Q: What does PBEsol on HSE06 geometries give for the Zr_Hf-H_i complex in monoclinic hafnia (space group P21/c, monoclinic) (charge 0, spin 1/2, about C1 symmetry, nucleus: Zr with 7 O at 2.14 to 2.25 Å and 1 H at 2.34 Å, part of the defect and with the most spin) (remark: this charge is never the stable one)?
A: The local spin population from Voronoi analysis is 0.367 electrons.

Task: estimate the r2SCAN on HSE06 geometries result for chlorine incorporated on the carbon sublattice next to vanadium incorporated on the silicon sublattice in 4H-silicon carbide (4H polytype, charge +2, spin 1, on the quasi-cubic site of C and the quasi-cubic site of Si, about C3v symmetry, nucleus: C with 4 Si at 1.87 to 1.89 Å, 4.02 Å from the atom with the most spin, mean of 6 alike).
Answer: local spin population from Voronoi analysis 0.008 electrons